First-principles data

With r2SCAN, we obtain for Nb$_{2}$RuB$_{6}$ in P6/mmm a density of 7.21 g/cm³, a cohesive energy of 6.74 eV/atom and a states at Fermi level of 0.357 per eV per atom.